1. unsupported (110) nanosheet comprising 6 cationic layers of t-Hf0.5Zr0.5O2 (P42/nmc), hkl for a 3.6 × 3.6 × 5.2 Å cell, Hf/Zr planes alternating, 1 × (O → NH) per face per 26 Å²: r2SCAN on r2SCAN+rVV10 geometries (remark: not checked against measurements; it may have no barrier to the lower form; sensitive to the arrangement of H; only metastable) magnitude of the vacuum-level offset between the two faces 0.01 eV
2. polar orthorhombic (Pca21) HfO2 with Ti on 6.25% of the cation sites, stress-free, one quasi-random Hf30Ti2O64 cell, single domain, axis 1 the long one and 3 along the polarization as counted from fluorite: HSE06 (remark: not checked against measurements) stiffness coefficient C44 93 GPa, stiffness coefficient C55 76 GPa, stiffness coefficient C66 127 GPa
3. the first transition state in the aqueous cleavage of the Zr-O bond of Zr(OH)3-OSi(OH)3 (a cluster model of a silicate of Zr) by HCl, 3 further explicit waters, etchant at 1 mol/L, its parts already together, a path on which the metal first binds the new group; at this point: Zr-Cl forms: B3LYP-D4/C-PCM internuclear distance of the scissile Zr–O bond to the leaving group 1.992 Å, magnitude of the imaginary vibrational frequency 80 cm^-1, length of the forming Zr–Cl bond 3.703 Å, ∠(forming bond, bond to LG) 73 °
4. amorphous Ga-Zn oxide (Ga:Zn = 5:1), O atom (bonded to 3 Ga and 1 Zn; 3.31 Å from the defect) at an O vacancy holding one H (charge -1; as H on metal; the missing O was bonded to 2 Ga and 1 Zn; nearest metals Ga at 1.2 Å, Ga at 1.8 Å, Zn at 2.5 Å, Ga at 3.3 Å and Ga at 3.3 Å): LAK on r2SCAN geometries (remark: such values missed their lab check; a learned potential made the glass; metals trap two of the electrons, and in HSE06 such forms are almost never as stable as charge +1) C_Q(¹⁷O) 2.65 MHz
5. metathesis reaction AlH(CH3)2 + BCl3 → AlH(CH3)Cl + BCl2CH3 in the gas phase: ωB97M-V//ωB97X-D3(BJ) Eckart transmission coefficient for the highest-energy transition state at 100 °C 1, Eckart transmission coefficient for the highest-energy transition state at 200 °C 1, Eckart transmission coefficient for the highest-energy transition state at 300 °C 1, Eckart transmission coefficient for the highest-energy transition state at 400 °C 1
6. clean surface of InGaZnO4 in the amorphous phase, surface O atom (bonded to Ga, and to C of the adsorbate; level with the adsorbate-free surface's top heavy atom) beside intact adsorbed hexafluoroacetylacetone (enol), at a coverage of 0.86/nm²: r2SCAN on r2SCAN+rVV10 geometries (remark: one small patch, and a learned potential made the glass; at best metastable, as a reacted form is lower; a bond of the surface opens) ground-state partial charge on O from Bader analysis -1.20 e, final-state Bader charge of O, including the core-hole charge -0.70 e
7. amorphous form of Ga2O3, Ga atom (with a share of the trapped electrons; neighbours O at 1.87, 2.00, 2.02 and 2.16 Å; nearest metal Ga at 2.40 Å; 3.44 Å from the defect) at interstitial H (charge -1; as a hydroxyl; nearest metals Ga at 2.5 Å, Ga at 2.5 Å, Ga at 2.6 Å, Ga at 2.7 Å and Ga at 2.7 Å): r²SCAN (remark: a learned potential made the glass; metals trap two of the electrons, and in HSE06 such forms are almost never as stable as charge +1; includes a lasting rearrangement of the glass) additional s electron count in the atom's sphere compared with its defect-free value 0.11
8. OH-terminated amorphous Al2O3 (7.2 OH nm⁻²), reaction O-H* + MoO2Cl2 → O-MoO2Cl* + HCl at a full inhibitor layer of ethanethiol (bound by EtSH + OH* → C2H5S* + H2O; 4.5 per nm²), in-plane cell area 1.11 nm²: r2SCAN+rVV10 (remark: an unconfirmed saddle; one patch of a glass that a learned potential made; the slab has a lower form) Bader net atomic charge of the reacting O at the saddle point -1.33 e, Bader net atomic charge of the reacting H at the saddle point 0.59 e, Bader net atomic charge of the reacting Mo at the saddle point 2.52 e, Bader net atomic charge of the reacting Cl at the saddle point -0.67 e